Calculated properties

AM05 gives the zinc titanium manganese oxide Zn2TiMnO6 [No. 123] (remark: not the ground state) a net magnetization of 0.30 μB/atom.

GGA-PBE gives orthorhombic BaF2 [Pnma] a calculated band gap of 7.15 eV. In experiments on BaF2 (cubic fluorite, Fm-3m), the band gap is 11.0 eV.

DFT-LDA predicts that a sheet of SnSTe (biaxially strained in plane by +0.5%) (remark: doubtful) has an electron work function of 6.01 eV.

GGA-PBE predicts that the iridium nickel silicide IrNi3Si4 [No. 146] has a near-Fermi-level density of states (DOS, window half-width ≈ 0.2 eV) of 0.287 states/eV per atom.

PBE+D3(BJ) gives AlPS2Te2 [No. 5] (+3% (001) biaxial strain) a (001) out-of-plane strain of -4.064 %.

PET-OMat-S (machine-learned potential) gives the Ag-Cd compound Ag3Cd [No. 58] (-1% (100) biaxial strain) a total energy per atom referenced to zero strain of 1.156 meV/atom and a mean in-plane stress σ∥ (positive = tensile) of -1.024 GPa.

MACE-MPA-0 (machine-learned potential) gives the tantalum niobium carbide TaNb2C3 [No. 71] a VRH shear modulus G of 193.4 GPa, a VRH Young's modulus of 490.2 GPa, a Poisson's ratio from the Hill-averaged bulk and shear moduli of 0.268, a longitudinal wave velocity of the polycrystalline aggregate of 7.877 km s⁻¹, a transverse sound velocity vt of the polycrystalline aggregate of 4.438 km s⁻¹ and a θD from elastic constants of 654.0 K.

r²SCAN predicts that Zr3GeO8 [No. 71] has a calculated smallest direct gap of 2.589 eV.

GGA-PBE predicts that BaMgSe2 [R-3m] has a me* of 0.43 m_e.

PET-OMat-S (machine-learned potential) predicts that Mo4PtNi3 [P4/mmm] has a heat of formation of -0.07 eV per atom.

GGA-PBEsol gives the Ru-Co-Ni compound RuCoNi [No. 156] (+2% (0001) biaxial strain) a volume per atom of 11.9 Å³/atom.

r²SCAN predicts that the potassium bismuth hafnium oxide KBiHf2O6 [No. 25] (-1.5% [010] uniaxial strain) (remark: doubtful) has a harmonic average of the effective mass of holes over crystal directions of 1.706 m_e.